Q: What does DFT (LDA) give for the (100) surface of SrPd2Sb (Pnma) (11.6 Å film) (remark: doubtful: it includes the strain energy of another functional's geometry)?
A: The E_surf is 1.26 J/m2.

Task: estimate the MACE-MPA-0 (machine-learned potential) result for the (010) In2SnTeO8 surface (Cmmm) (3.5 Å film).
Answer: E_surf 0.60 J/m2

Task: estimate the DFT (LDA) result for the (010) surface of Ga2S2Te (Cc) (13.9 Å film) (remark: doubtful: it includes the strain energy of another functional's geometry).
Answer: E_surf 0.63 J/m2

Task: estimate the r2SCAN+SOC result for the (001) surface of Ta2WMo6 (C2/m) (9.8 Å film) (remark: doubtful: it includes the strain energy of another functional's geometry).
Answer: E_surf 3.39 J/m2

Q: What does DFT-r2SCAN give for the (001) CdGa2GeO6 surface (C2/c) (5.2 Å film)?
A: The E_surf is 0.98 J/m2.

Q: What does DFT-r2SCAN give for the (10-10) MoPd5 surface (P-62m) (8.3 Å film)?
A: The E_surf is 1.86 J/m2.

Task: estimate the DFT (LDA) result for the (110) CdO surface (I4/mcm) (10.8 Å film).
Answer: E_surf 0.78 J/m2
In experiments on CdO (Fm-3m), the mean surface energy is 0.5 J/m² (rough surface enthalpy from heat of dissolution of powder, heat of solution calorimetry).

Q: What does DFT-r2SCAN give for the (10-11) Ca4Pt3 surface (R-3m) (8.3 Å film)?
A: The E_surf is 0.90 J/m2.